First-principles data

- a-InGaZnO4 at a low density of 5.24 g/cm³, O atom (neighbours Zn at 2.01 Å (which has 4 O), Zn at 2.01 Å (4 O), In at 2.15 Å (6 O), In at 2.24 Å (6 O); 2.38 Å from the defect) at an O vacancy (charge +2; the missing O was bonded to 2 In and 1 Zn; nearest metals In at 2.0 Å, In at 2.1 Å, Zn at 2.3 Å, Ga at 3.1 Å and Zn at 3.2 Å): r2SCAN with half a core hole (remark: such values missed their lab check; a learned potential made the glass; includes a lasting rearrangement of the glass) shift of the onset of the O K-edge absorption (relative to the same atom without the defect) -0.16 eV, shift of the centroid of the O K-edge absorption (relative to the same atom without the defect) -0.35 eV